First-principles data

Formula; Space group; System; Method; Work function [eV]
(11-24)-oriented hexagonal TiAuAl surface; P63/mmc; -; r2SCAN meta-GGA; 4.16
(01-18)-oriented rhombohedral Co3Ni2 surface; R-3m; -; r2SCAN meta-GGA; 4.79
(010)-oriented orthorhombic BaRh5P3 surface; Cmcm; -; r2SCAN meta-GGA; 4.32
Ti3Bi; Cmcm; (130) surface; r2SCAN meta-GGA; 3.63